First-principles data

With ωB97X-D3(BJ), we obtain for a ligand-transfer intermediate in the gas-phase reaction NbI₅ + TiCl₄ → NbClI₄ + TiCl₃I (singlet, with both the reactant and the product bonds) an interatomic distance R(Nb-I) for the bond cleaved during the reaction of 2.80 Å, a Nb–I Mayer BO (bond cleaved in the reaction) of 0.82, an interatomic distance R(Ti-Cl) for the bond cleaved during the reaction of 2.54 Å, a Ti–Cl Mayer BO (bond cleaved in the reaction) of 0.48, a d(Nb–Cl) for the bond formed by the reaction of 2.47 Å and a Mayer bond order for the niobium–chlorine bond established in the course of the reaction of 0.75.